First-principles data

At the DFT (PBEsol) level, Ba$_{\mathrm{Sr}}$ in Pd$_7$ScSr$_2$P$_3$ (I-4m2, #119) (1 out of 4) shows a N(E) within ~0.4 eV of E$_F$ of 0.420 states/eV per atom. At the DFT-LDA level, Al$_2$GaNiRh$_2$Ti$_3$ (Amm2, #38) (remark: doubtful: the average over energy may be far from the value at the Fermi level itself, and can even change the other way) shows a N(E) within ~0.4 eV of E$_F$ of 0.579 states/eV per atom. At the DFT (PBEsol) level, Vac$_{\mathrm{Ir}}^{×}$ (5-fold site) in Ir$_3$TiLa$_2$Si$_4$ (P-4m2, #115) (30-atom supercell) shows a N(E) within ~0.4 eV of E$_F$ of 0.622 states/eV per atom. According to HSE03, Pt$_{\mathrm{Ag}}$ in GaAgLa$_6$ (C2/m, #12) (1 out of 4) has a N(E) within ~0.4 eV of E$_F$ of 1.092 states/eV per atom. According to r2SCAN meta-GGA, Ta$_{\mathrm{Sc}}$ in AlFe$_3$Sc$_2$ (P6$_3$/mmc, #194) (1 out of 12) has a N(E) within ~0.4 eV of E$_F$ of 0.814 states/eV per atom, a spin polarization near E$_F$ of -34.76 %, a total spin moment per cell of 28.45 Bohr magnetons and a largest atomic spin magnetic moment of 2.376 Bohr magnetons. At the r²SCAN+SOC level, Vac$_{\mathrm{Y}}^{×}$ (site 2 of 2) in Al$_5$Y$_4$La (P4/mmm, #123) (40-atom supercell) shows a N(E) within ~0.4 eV of E$_F$ of 0.510 states/eV per atom. According to DFT (PBEsol), Ni$_7$Co (Fm-3m, #225) has a N(E) within ~0.4 eV of E$_F$ of 1.434 states/eV per atom, a spin polarization near E$_F$ of -68.84 %, a largest atomic spin magnetic moment of 1.682 Bohr magnetons and a ΔE$_{mix}$ vs. Fm-3m Ni and Fm-3m Co of 4.743 meV per atom. At the HSE06 hybrid DFT level, Mo$_{\mathrm{Zr}}^{×}$ in MoNbZr (Imma, #74) (36-atom supercell) shows a N(E) within ~0.4 eV of E$_F$ of 0.813 states/eV per atom.